Calculated properties

- ordered Cs1.5Rb0.5VF6 [P-4m2]: r2SCAN net magnetic moment μ 0.11 μ_B/atom